* alpha-trisilicon tetranitride, Sb(Si) (site 2 of 2), 1 out of 12: DFT (PBEsol) (remark: doubtful: it includes the strain energy of another functional's geometry) substitution energy 6.7 eV
* MgAu2PbSn2 (R3m), Bi substituting for Pb, 1 in 4: r2SCAN+SOC (remark: doubtful: it includes the strain energy of another functional's geometry) substitution energy 0.2 eV
* HfZrO4 (P-4m2), N substituting for O (next to 2 Zr), 1 in 16: SevenNet-0 (machine-learned potential) substitution energy 5.1 eV
* ScAlN2 (C2/m), Si substituting for Al (site 2 of 2), 1 in 6: DFT (PBE) substitution energy 1.9 eV
* Co4GeSi3 (R3), Cu substituting for Co (next to 6 Co, 1 Ge and 6 Si), 1 in 16: DFT (PBEsol) substitution energy 1.4 eV
* pyrite iridium disulphide, Fe(Ir), 1 out of 8: DFT (r2SCAN) (remark: doubtful: it includes the strain energy of another functional's geometry) substitution energy 0.0 eV
* Hf2TiVO8 (Pm, monoclinic), P(O) (site 3 of 8), 1 out of 16: DFT (r2SCAN) (remark: doubtful: it includes the strain energy of another functional's geometry) substitution energy 5.1 eV
* Hf2ZrCN2 (P3m1, trigonal), Bi(Hf) (next to 3 C and 3 N), 1 out of 8: MACE-MPA-0 (machine-learned potential) substitution energy 6.7 eV
* B2 ruthenium monoaluminide (Pm-3m, cubic), Fe(Ru), 1 out of 16: SevenNet-l3i5 (machine-learned potential) substitution energy 0.8 eV
* cobalt monoaluminide (CoAl) (R-3m, rhombohedral), Ga(Co), 1 out of 16: MACE-MPA-0 (machine-learned potential) substitution energy 0.3 eV
* WMoS2Te2 (P3m1), As substituting for S (next to 3 Mo), 1 in 8: rev-vdW-DF2 substitution energy 1.6 eV
* CdZn2Te3 (P3m1), In substituting for Zn (site 1 of 2), 1 in 8: PBEsol+D3 (remark: doubtful: it includes the strain energy of another functional's geometry) substitution energy 0.6 eV
* NbSnS2 (P63/mmc), N substituting for S, 1 in 16: DFT (PBE) (remark: doubtful: it includes the strain energy of another functional's geometry) substitution energy 1.4 eV
* Sc7InN8 (C2/m), Hf substituting for Sc (site 4 of 4), 1 in 21: vdW-DF-cx (remark: doubtful: it includes the strain energy of another functional's geometry) substitution energy -0.2 eV
* Al5PAs2Sb2 (P1), Si substituting for As (site 1 of 2), 1 in 6: PET-OMat-S (machine-learned potential) substitution energy 1.5 eV
* WMoO6 (P4mm, tetragonal), F(O) (next to 1 W), 1 out of 24: DFT (PBE) (remark: doubtful: it includes the strain energy of another functional's geometry) substitution energy -1.2 eV
* Mg3ZnO4 (Pmm2), F substituting for O (site 4 of 4), 1 in 16: DFT (PBEsol) substitution energy 0.7 eV
* Sn2SiGe3 (P3m1, trigonal), Bi(Sn) (next to 3 Ge and 1 Sn), 1 out of 12: PET-MAD-S 1.6 (machine-learned potential) substitution energy 0.8 eV
* Li2AgAl (F-43m, cubic), Pb(Al), 1 out of 8: PW91 substitution energy 0.1 eV
* Ge2Si (Imma, orthorhombic), Al(Ge) (next to 4 Ge), 1 out of 20: DFT (PBE) (remark: doubtful: it includes the strain energy of another functional's geometry) substitution energy 0.4 eV
* WMoS4 (P-6m2, hexagonal), Sb(W), 1 out of 4: r2SCAN+D3(BJ) substitution energy 5.7 eV
* Ge7Sn (P3m1, trigonal), Sb(Ge) (site 6 of 7), 1 out of 28: DFT (LDA) (remark: doubtful) substitution energy 0.5 eV
* beta-MoGe2 (I4/mmm), Re substituting for Mo, 1 in 9: PET-OMat-S (machine-learned potential) substitution energy 0.6 eV
* MgZnAl4S8 (I-4m2, tetragonal), Ni(Al), 1 out of 8: DFT (PBEsol) substitution energy 2.6 eV